First-principles data

The (110) surface of PtNiZn2 in Pmmm (6.4 Å film) was studied in DFT (r2SCAN), where its work function equals 4.96 eV. Within hybrid DFT (HSE06), a sheet of Janus SnSSe in P3m1 (2 layers) is found to have a calculated smallest direct gap of 1.917 eV. Within DFT (PBEsol), a neutral vacant antimony site (VSb) (next to 3 Cd and 1 Sn) in cadmium tin antimonide CdSnSb₂ in P3m1 (36-site supercell) is found to have a mean outward shift of the defect site's first shell of neighbours of 0.049 Å and a largest shift of a host atom of 0.612 Å. Within MACE-MPA-0 (machine-learned potential), the lithium niobium oxide LiNb₂O₅ in Pmmn is found to have a volume of 12.9 Å³/atom. A neutral vacant nitrogen site (VN) (next to 2 B) in AlB₂N₃ in Cm (30 atoms per supercell, pure elements as reference) was studied in DFT (PBE), where its formation energy equals 5.14 eV. Within DFT (PBE), substitutional copper on the gold site (CuAu) in B2 MgAu (sublattice concentration 1/16) is found to have a density of states within about 0.4 eV of the Fermi level of 0.290 states/eV per atom. ordered Ga₀.₈₇₅Al₀.₁₂₅Sb₀.₁₂₅P₀.₂₅As₀.₆₂₅ in Pm was studied in GFN1-xTB (tight binding), where its bulk modulus equals 60 GPa. Within DFT (LDA), the (0001) face of 4H hexagonal Ag (11.7 Å thin film) is found to have a density of states within about 0.2 eV of the Fermi level of 0.293 states/eV per atom.